a-Si3N4 with 4.3×10¹⁴ cm⁻² NH2 and 4.3×10¹⁴ cm⁻² NH versus a-SiO2 with 4.1×10¹⁴ cm⁻² OH, initial uptake of tricarbonyl(trimethylenemethane)ruthenium after the inhibitor acetic acid (100 Pa; a full layer wherever it stays), precursor at 10 Pa by transition-state theory on optB88-vdW//r²SCAN+rVV10 (no better than guessing on published processes) (remark: r2SCAN+rVV10 missed its lab check on sticking probabilities; first steps on ideal surfaces, not a film's selectivity; one patch of a glass that a learned potential made; the limits are for a further step that takes 1 s or no time; the reference surface relaxed to a lower form; the slab has a lower form; this approach missed its lab check on selectivity; uptake on Si3N4 is rough; uptake on SiO2 may be too high) => lower limit of log10 of the uptake rate on Si3N4 over that on SiO2 at 150 °C -0.8, upper limit of log10 of the uptake rate on Si3N4 over that on SiO2 at 150 °C 0.7